Nb3Al3Si2C4 (P-3m1, No. 164); r²SCAN+SOC; formation energy -0.20 eV/atom
Sr2CuO2F2 (I4/mmm, No. 139); PBEsol; formation energy -2.66 eV/atom
TiW2CN2 (Cm); BEEF-vdW; formation energy -0.68 eV/atom
SnHf2S2Se4 (C2, No. 5); BEEF-vdW; formation energy -1.03 eV/atom
NaBO2 (C2/c); LDA (remark: doubtful: it includes the strain energy of another functional's geometry); formation energy -2.45 eV/atom; vs measured: NaBO2 (R-3c): formation enthalpy -977 kJ/mol, or -2.531 eV/atom (298 K)
Mg2Sc6N (Fm-3m); HSE06 (remark: doubtful: it includes the strain energy of another functional's geometry); formation energy -0.49 eV/atom
ZnGaAlSO3 (P1); PBEsol; formation energy -1.79 eV/atom
LaYPtRh (Amm2, No. 38); optPBE-vdW; formation energy -1.06 eV/atom
ScNb2Mn3 (P4/mmm, No. 123); r2SCAN; formation energy 0.02 eV/atom
Mg2CdHgTe4 (I-4); BEEF-vdW; formation energy -0.56 eV/atom
Cu2AgAlS4 (I-42m, No. 121); LDA; formation energy -0.54 eV/atom
Hg5Se3Te2 (Imm2, No. 44); HSE06; formation energy -0.29 eV/atom
Li3Ti3Ir3Sn2Si (Imm2, No. 44); PBEsol; formation energy -0.76 eV/atom
PtZn (P4/nmm, No. 129); optB88-vdW; formation energy -0.45 eV/atom
SrSnSe2 (Cm); PBEsol; formation energy -1.26 eV/atom
xenotime YPO4 (I41/amd, No. 141); r2SCAN; formation energy -3.31 eV/atom
MoZn2Al (P4/mmm, No. 123); RPA@r²SCAN; formation energy -0.09 eV/atom
La2Pd2ZnHgGa4 (C222, No. 21); r2SCAN; formation energy -0.68 eV/atom
Y2NiN2 (I4/mmm, No. 139); OFR2 (remark: doubtful: it includes the strain energy of another functional's geometry); formation energy -1.52 eV/atom
InGa3P2As2 (R3m); PBEsol+D3(BJ) (remark: doubtful: it includes the strain energy of another functional's geometry); formation energy -0.23 eV/atom
Mn3FeAu2C2 (Pm, No. 6); rev-vdW-DF2 (remark: doubtful: it includes the strain energy of another functional's geometry); formation energy -0.01 eV/atom
K2SnH6 (Fm-3m, No. 225); PET-OMat-S (machine-learned potential); formation energy -0.01 eV/atom
ScKS2 (R-3m, No. 166); HSE06; formation energy -1.94 eV/atom
RbCuO2 (Cmcm, No. 63); PBEsol; formation energy -1.03 eV/atom
Sc4In2C (I4/mmm); r²SCAN+rVV10; formation energy -0.59 eV/atom
Pd2Sn3 (P-3m1, No. 164); PBEsol; formation energy -0.37 eV/atom
In3Al2As3Sb2 (R3m, No. 160); MACE-MPA-0 (machine-learned potential); formation energy -0.20 eV/atom
Mg6ZnGa (I4/mmm, No. 139); PBEsol; formation energy -0.04 eV/atom
K2TiTaO6 (Fm-3m, No. 225); r2SCAN; formation energy -2.69 eV/atom
HgAl4As4Se (R3m, No. 160); PET-OMAD-S+D3(BJ) (machine-learned potential); formation energy -0.32 eV/atom
Ta3Ti3N4 (P4mm, No. 99); r2SCAN; formation energy -1.23 eV/atom
Ti3MoRh2 (P4/mmm, No. 123); r2SCAN; formation energy -0.65 eV/atom